Computed values

We ran PBEsol+SOC on CoNiZn2 (space group P4/mmm, No. 123) and found that its magnetic moment is 0.24 μB/atom.
When V6PtSi (space group Pm-3, No. 200) is calculated with DFT-PBEsol, the formation enthalpy is -0.48 eV/atom.
We ran DFT-HSE06 on Be3ZnSeTe3 (space group Pm, No. 6) (+1% biaxial strain in the (100) plane) and found that its V/N is 22.9 A^3/atom.
When Mg3Y6Cu2Ni (space group Cmmm, No. 65) is calculated with vdW-DF3-opt2, the mean density of states in a window of roughly ±0.4 eV centred on E_F is 0.862 states/eV per atom.